Formula, Symmetry, System, Method, Remark, Result
divanadium nitride, P-31m, "vacancy-mediated tin diffusion, on the V sublattice, in a pair with one V vacancy", PBEsol on r2SCAN geometries, not checked against measurements; activation energies built on it missed their lab check, "migration energy along [001] 3.70 eV; upper limit on the migration energy for diffusion in all three dimensions 3.71 eV; maximum saddle-point energy of the dopant-moving jumps, with the lowest dopant–vacancy pair as zero 3.67 eV"
amorphous phase of In-Ga-Zn-O with 3:2:1 cation stoichiometry, -, "Zn atom (bonded to 4 O at 1.92 to 2.04 Å), pristine, quenched model 7", HSE06 on r2SCAN geometries, such values missed their lab check; a learned potential made the glass, ⁶⁷Zn NQCC (C_Q) 25.2 MHz
wurtzite AlN, P63mc, "Ti on Al's site next to interstitial H, charge +1, spin 1/2, about Cs symmetry, nucleus: H with 1 N at 1.03 Å, part of the defect, 3.16 Å from the atom with the most spin", DD-PBE0 on HSE06 geometries, this charge is never the stable one, A_iso(¹H) -7.83 MHz; ¹H anisotropic hyperfine constant b (A∥ = a + 2b) 2.49 MHz; Voronoi spin population of the atom 0.006 electrons
zinc-blende GaSb, F-43m, "Si on Sb's site, charge -1, Td symmetry", HSE06 at r2SCAN's lattice, -, "⟨d(Si–Ga)⟩ (defect Si, 4 neighbors, 64-site cell, 1 k-point) 2.436 Å"
reaction Sc(MeCp)3* → Sc(cyclo[C(CH2)CHCHCHCH])(MeCp)2* + H* on Al/Sc-terminated Al3Sc(111) precovered with 15.3 Al per nm², -, 2.03 nm² surface supercell, optB88-vdW//rev-vdW-DF2, the same calculation in rev-vdW-DF2 missed its lab check on clean surfaces' barriers; the surface itself rearranges, "ETS − EIS, with the adsorbed reactant as initial state 1.08 eV; transition-state energy referenced to the vapor-phase reactant -0.61 eV"
hexagonal lanthanum sesquioxide, -, "vacancy–hydrogen complex (v_O–H_i), charge +1, at a 6-fold site of O, D3d symmetry, local vibrational mode: the 2nd highest of 2, 2-fold degenerate", PBEsol at r2SCAN's lattice, the H fills the vacancy, vibrational wavenumber in the harmonic approximation using a cell with 70 sites and a single k point 676 cm-1
"fluorinated m-ZrO2(-111), F areal density 18.0 × 10¹⁴ cm⁻²", -, "ligand transfer F* + AlH(CH3)2 → H* + AlF(CH3)2, which hands H to a top Zr atom (originally bonded to 5 F and 3 O), surface unit cell of 1.33 nm²", HSE06-D3(BJ)//r2SCAN+rVV10, "r2SCAN+rVV10 missed its lab check on barriers; a higher saddle may lie on the way; a lower path may exist; the saddle may be that of another motion; the starting site has a lower form; the surface is metastable, as it has a lower form", Ea from the adsorbed state 0.73 eV; ETS − E_separated reactants -1.14 eV; backward barrier from the adsorbed product state 0.26 eV
gaseous GaMe2(NHMe), -, name: dimethyl(methylamido)gallium, binary-encounter-Bethe (BEB) theory on G0W0 levels//ωB97X-D3(BJ), not checked against measurements, Maxwellian-averaged ionization rate coefficient at an electron temperature of 2 eV 4.6e-16 m³/s; Maxwellian-averaged ionization rate coefficient at an electron temperature of 3 eV 3.5e-15 m³/s; Maxwellian-averaged ionization rate coefficient at an electron temperature of 5 eV 2.2e-14 m³/s; Maxwellian-averaged ionization rate coefficient at an electron temperature of 10 eV 1.1e-13 m³/s
cubic zinc monoselenide, -, "chlorine–lithium complex (Cl_Se–Li_Zn), charge 0, atom: Cl with 1 Li at 2.46 Å and 3 Zn at 2.57 to 2.58 Å, part of the defect", r2SCAN, -, QTAIM atomic charge of Cl in the ground state -0.71 e
bare 4H-SiC(11-20), -, "Si atom (in SiH3; bonded to 3 H, and to C of the surface) of reacted SiH4 (split into SiH3 (on C) and H (on Si)), coverage 0.93 per nm²", PBEsol ΔSCF on r2SCAN+rVV10 geometries, not checked against measurements; other products may be lower, Si 2p3/2 binding energy shift relative to Si bonded to 4 H in gas-phase SiH4 -0.70 eV
InGaZnO4:Hf (R3m) at a doping concentration of 4.9×10²⁰ cm⁻³ (4% of In replaced), -, "Ga, Zn in separate layers, ordered array of neutral dopants, undoped-host r2SCAN cell, site point group 3m, SOC off", TASK on r2SCAN geometries, "the same calculation in HSE06 missed its lab check; another form is close in energy, and other methods may prefer it", "band-filling shift of the absorption edge for as many electrons in the rigid bands of the dopant-free host 0.721 eV; rigid-band electron optical effective mass of the undoped host at equal carrier density 0.369 mₑ; unscreened ħω_p (undoped host, rigid bands, same electron concentration) 1.35 eV"
amorphous oxide of In and Ga in the atomic ratio 1:2, -, "O atom (bonded to 2 In and 1 Ga at 1.89 to 2.19 Å), pristine, quenched model 5", r2SCAN, such values missed their lab check; a learned potential made the glass, ¹⁷O quadrupolar coupling constant C_Q 3.81 MHz; asymmetry ηQ of the quadrupole coupling tensor 0.87